DFT results

Q: What does PET-OMat-S (machine-learned potential) give for Ni2La3N6 (I4/mmm, no. 139)?
A: The compression modulus is 153 GPa.

Q: What does AK13 give for Zn4Cd3HgTe8 (R3m, no. 160) (sheared by +3.6% between the [0001] and [1-100] axes)?
A: The computed E_g^dir is 1.375 eV.

Q: What does PET-OMat-S (machine-learned potential) give for AlZr3C (Pm-3m, no. 221)?
A: The ΔH_f is -0.56 eV atom⁻¹.

Q: What does DFT (PBEsol) give for BaNa4As2 (R-3m, no. 166)?
A: The electron effective mass m* is 0.08 mₑ.

Task: estimate the hybrid DFT (HSE06) result for CuLaBaS2Se (Cmcm, no. 63).
Answer: computed electronic band gap 2.19 eV

Q: What does DFT (r2SCAN) give for V3BC3 (Imm2)?
A: The a is 2.750 Å, the cell parameter along the b axis is 3.304 Å, the unit cell dimension c is 12.28 Å, the density is 5.943 g/cc and the average nearest-neighbor distance is 1.877 Å.

Task: estimate the DFT (LDA) result for C2H12F6N6Ti (C2/m) (-1.2% biaxial strain in the (001) plane).
Answer: computed E_g^dir 2.709 eV

Task: estimate the PET-OMAD-S (machine-learned potential) result for Pd4V3Ta (P-1, no. 2).
Answer: volume 14.5 Å³/atom